shorted capacitor with tetragonal (P42/nmc) Hf₀.₅Zr₀.₅O₂(100) meeting the terminal Ta plane of TaN(111) at both interfaces, 8 cation planes thick, ordered alloy, clamped to the polar phase's lattice, pseudocubic indices, fourfold axis in the plane along the polar phase's long axis, rock-salt TaN strained to fit the film, abrupt single-domain model / r2SCAN+rVV10 (remark: not checked against measurements; some inner layers became distorted; an electrode reconstructed; an electrode reconstructed in the reference capacitor) / ΔE vs. the same capacitor with a polar film 14 meV per formula unit
shorted capacitor of tetragonal (P42/nmc) Hf0.5Zr0.5O2 (100) between O-ended RuO2(100) electrodes, 8 cation planes thick, ordered alloy, clamped to the polar phase's lattice, pseudocubic indices, fourfold axis in the plane along the polar phase's long axis, rutile RuO2 strained to fit the film, abrupt single-domain model / PBEsol on r2SCAN+rVV10 geometries (remark: not checked against measurements; an electrode reconstructed; an energy is sensitive to spin; the reference film became distorted at an interface) / ΔE vs. the same capacitor with a polar film -8 meV per formula unit / combined interface and field term in the energy relative to the polar-film capacitor -0.66 J/m^2